tetragonal BaTiO3 (P4mm), Cd on Ti's site; r2SCAN (remark: the perfect host is probably unstable at 0 K); distance from the Cd atom to its nearest neighbour, O (charge 0): 2.15 Å; displacement of the Cd atom from the lattice site (charge 0): 0.10 Å